Calculated properties

With r²SCAN molecular dynamics, we obtain for the recoil ejection of H from the surface of (2×1)-reconstructed silicon (100) surface with one hydrogen atom bonded to each dimer atom (kick 25° from the outward normal at a random open azimuth to the H atom, which has 1 H-Si bond to the surface and is outermost, 1.18 nm² cell at 0 K, one trajectory after a recoil of 3.866 eV) a maximum restoring force F_max on H of 2.80 eV/Å, an upward shift of the hydrogen atom where the force is largest of 0.56 angstrom, a polar ejection angle θ as the H clears the surface of 52 deg, an in-plane kinetic energy of H on leaving the surface of 0.19 eV, a slab kinetic energy as the H atom clears the surface of 0.02 eV and a maximum slab-atom displacement d_max as the H clears the surface of 0.10 angstrom.